Task: estimate the PET-OMAD-S (machine-learned potential) result for ZrMoSi2 (Pmm2).
Answer: arithmetic mean of the Voigt and Reuss shear moduli 51.10 GPa, Young's modulus (Voigt–Reuss–Hill average) 137.3 GPa, polycrystalline Poisson's ratio ν (Hill average) 0.343, polycrystalline P-wave velocity 5.856 km s⁻¹, transverse sound velocity vt of the polycrystalline aggregate 2.861 km s⁻¹ and elastic Debye temperature θD 378.2 K

Task: estimate the HISS+SOC result for KCP (Cc).
Answer: arithmetic mean of the Voigt and Reuss shear moduli 3.70 GPa, Young's modulus (Voigt–Reuss–Hill average) 9.40 GPa, polycrystalline Poisson's ratio ν (Hill average) 0.272, polycrystalline P-wave velocity 2.840 km s⁻¹, transverse sound velocity vt of the polycrystalline aggregate 1.590 km s⁻¹ and elastic Debye temperature θD 167.6 K

Task: estimate the PET-OMAD-S (machine-learned potential) result for MoAl (Fd-3m).
Answer: arithmetic mean of the Voigt and Reuss shear moduli 50.83 GPa, Young's modulus (Voigt–Reuss–Hill average) 139.9 GPa, C11 209.2 GPa, C12 178.5 GPa, C44 106.7 GPa and polycrystalline Poisson's ratio ν (Hill average) 0.377

Q: What does PET-OMat-S (machine-learned potential) give for Mg2ScZn (P4mm)?
A: The arithmetic mean of the Voigt and Reuss shear moduli is 29.63 GPa, the Young's modulus (Voigt–Reuss–Hill average) is 73.86 GPa, the C11 is 77.45 GPa, the C12 is 26.22 GPa, the C13 is 41.54 GPa and the C33 is 63.60 GPa.

Task: estimate the PET-OMat-S (machine-learned potential) result for AgIr2Cu (P4/mmm).
Answer: arithmetic mean of the Voigt and Reuss shear moduli 54.13 GPa, Young's modulus (Voigt–Reuss–Hill average) 148.3 GPa, C11 305.3 GPa, C12 170.3 GPa, C13 161.5 GPa and C33 189.7 GPa

Task: estimate the PET-OMat-S (machine-learned potential) result for ordered GaP0.6Sb0.4 (I-4m2).
Answer: arithmetic mean of the Voigt and Reuss shear moduli 36.07 GPa, Young's modulus (Voigt–Reuss–Hill average) 89.97 GPa, C11 113.6 GPa, C12 23.29 GPa, C13 42.32 GPa and C33 90.48 GPa

Task: estimate the PET-OMat-S (machine-learned potential) result for Ti2GaSn (I-4m2).
Answer: arithmetic mean of the Voigt and Reuss shear moduli 57.12 GPa, Young's modulus (Voigt–Reuss–Hill average) 145.5 GPa, C11 175.5 GPa, C12 125.2 GPa, C13 37.67 GPa and C33 215.2 GPa

Q: What does PET-OMat-S (machine-learned potential) give for WTiSiGe3 (Amm2)?
A: The arithmetic mean of the Voigt and Reuss shear moduli is 91.98 GPa, the Young's modulus (Voigt–Reuss–Hill average) is 225.6 GPa, the polycrystalline Poisson's ratio ν (Hill average) is 0.227, the polycrystalline P-wave velocity is 5.488 km s⁻¹, the transverse sound velocity vt of the polycrystalline aggregate is 3.263 km s⁻¹ and the elastic Debye temperature θD is 433.2 K.

Q: What does DFT-PBEsol give for InAsO4 (I4_1/a)?
A: The arithmetic mean of the Voigt and Reuss shear moduli is 50.68 GPa, the Young's modulus (Voigt–Reuss–Hill average) is 137.1 GPa, the C11 is 294.9 GPa, the C12 is 142.0 GPa and the C13 is 110.8 GPa.

Task: estimate the DFT-PBEsol result for Pb7CdTe8 (Pmmm).
Answer: arithmetic mean of the Voigt and Reuss shear moduli 23.89 GPa, Young's modulus (Voigt–Reuss–Hill average) 61.00 GPa, polycrystalline Poisson's ratio ν (Hill average) 0.277, polycrystalline P-wave velocity 3.069 km s⁻¹ and transverse sound velocity vt of the polycrystalline aggregate 1.705 km s⁻¹

Task: estimate the hybrid DFT (HSE06) result for CuAgGa2Br8 (C2).
Answer: arithmetic mean of the Voigt and Reuss shear moduli 3.44 GPa, Young's modulus (Voigt–Reuss–Hill average) 8.54 GPa, highest Γ-point phonon frequency of the simulation cell 279.3 1/cm, enthalpy of mixing ΔH_mix from the I-4 end members CuGaBr4 and AgGaBr4 1.017 meV per atom, polycrystalline Poisson's ratio ν (Hill average) 0.243 and polycrystalline P-wave velocity 1.634 km s⁻¹

Task: estimate the vdW-DF2 result for NaSrCdBi (F-43m).
Answer: arithmetic mean of the Voigt and Reuss shear moduli 8.97 GPa, Young's modulus (Voigt–Reuss–Hill average) 23.76 GPa, C11 44.28 GPa, C12 11.71 GPa, C44 5.88 GPa and polycrystalline Poisson's ratio ν (Hill average) 0.325

Q: What does PET-OMAD-S (machine-learned potential) give for CdHg2TeSSe (P21)?
A: The arithmetic mean of the Voigt and Reuss shear moduli is 13.76 GPa, the Young's modulus (Voigt–Reuss–Hill average) is 37.73 GPa, the highest Γ-point phonon frequency of the simulation cell is 264.3 1/cm, the enthalpy of mixing ΔH_mix from the Cmc21 end members CdHg2S2Se and CdHg2Te2Se is 5.899 meV per atom, the polycrystalline Poisson's ratio ν (Hill average) is 0.371 and the polycrystalline P-wave velocity is 3.065 km s⁻¹.

Q: What does SevenNet-0 (machine-learned potential) give for Pd2AuIn3 (P-3m1)?
A: The arithmetic mean of the Voigt and Reuss shear moduli is 6.62 GPa, the Young's modulus (Voigt–Reuss–Hill average) is 19.45 GPa, the C11 is 122.9 GPa, the C12 is 100.2 GPa, the C13 is 96.21 GPa and the C33 is 115.1 GPa.

Q: What does MACE-MPA-0 (machine-learned potential) give for Cd5AuAg2 (Immm) (remark: doubtful: it relaxed to a cell whose proportions differ from the given one's by over 8%)?
A: The arithmetic mean of the Voigt and Reuss shear moduli is 17.10 GPa, the Young's modulus (Voigt–Reuss–Hill average) is 47.25 GPa, the highest Γ-point phonon frequency of the simulation cell is 148.2 1/cm, the enthalpy of mixing ΔH_mix from the Cmmm end members Au3Ag and Cd3Ag is -50.20 meV per atom, the polycrystalline Poisson's ratio ν (Hill average) is 0.381 and the polycrystalline P-wave velocity is 2.963 km s⁻¹.

Q: What does PET-MAD-S 1.6 (machine-learned potential) give for TaSi3CGe3 (Pmm2)?
A: The arithmetic mean of the Voigt and Reuss shear moduli is 36.49 GPa, the Young's modulus (Voigt–Reuss–Hill average) is 97.77 GPa, the polycrystalline Poisson's ratio ν (Hill average) is 0.340, the polycrystalline P-wave velocity is 5.272 km s⁻¹, the transverse sound velocity vt of the polycrystalline aggregate is 2.598 km s⁻¹ and the elastic Debye temperature θD is 325.4 K.